crystal; symmetry; method; remark; result; measured
Ge1 P1; R-3m; DFT (r2SCAN); doubtful: it includes the strain energy of another functional's geometry; E_form 0.0 eV/atom; Ge1 P1 (C2/m): formation enthalpy = -21 kJ/mol (298.15 K)
Cr1 Mn1 V2; P4/mmm; v2-sregTM; -; density of states within about 0.4 eV of the Fermi energy 0.645 states/eV per atom; -